Calculated properties

| crystal | symmetry | system | functional | remark | result |
|---|---|---|---|---|---|
| NbPdTiZn | P4mm, tetragonal | - | vdW-DF-cx | - | average DOS within approximately ±0.2 eV of the Fermi level 0.885 states/eV per atom; Fermi velocity averaged over the Fermi surface 2.430 10⁵ m/s |
| NbS10W4 | Cm, monoclinic | neutral S vacancy defect (site 3 of 10), 30 atoms per supercell | HSE06+D3(BJ) | - | average DOS within approximately ±0.4 eV of the Fermi level 0.161 states/eV per atom |
| Co5Ru3 | Cmm2, orthorhombic | neutral Co vacancy defect (next to 8 Co and 4 Ru), 32 atoms per supercell | r²SCAN | - | average DOS within approximately ±0.4 eV of the Fermi level 1.109 states/eV per atom; spin polarization ratio near the Fermi energy -15.47 %; net magnetic moment of the simulation cell (spin only) 36.23 μ_B; highest spin magnetic moment among all atomic sites 1.968 μ_B |
| CrCu11Pd4 | Pmmm, orthorhombic | pair in the middle configuration | r²SCAN | - | shortest Cr–Cr distance 3.690 Å |
| Ca3Ir4Sn4 | I-43m, cubic | - | HSEsol | - | average DOS within approximately ±0.4 eV of the Fermi level 0.400 states/eV per atom |
| O4TiZr2 | Fmmm, orthorhombic | - | r²SCAN | - | average DOS within approximately ±0.4 eV of the Fermi level 0.328 states/eV per atom; mixing enthalpy with respect to I4/mmm Ti3O4 and I4/mmm Zr3O4 19.29 meV atom⁻¹ |
| hexagonal BMg3N3 | - | Ta substitutional on Mg (3-fold site), 1 out of 24 | r2SCANh | doubtful: the moment doesn't fit the electron count, so bands are partly filled on this k-mesh | theoretical widest DOS gap near the Fermi level EF 1.724 eV; theoretical highest occupied to lowest unoccupied eigenvalue gap 0.000 eV; net magnetic moment of the simulation cell (spin only) 2 μ_B; highest spin magnetic moment among all atomic sites 0.742 μ_B |
| Si | P2_1/m, monoclinic | substitutional Ga (site 6 of 9), 1 out of 36 | r2SCAN+SOC | doubtful: it includes the strain energy of another functional's geometry | substitutional energy 0.77 eV |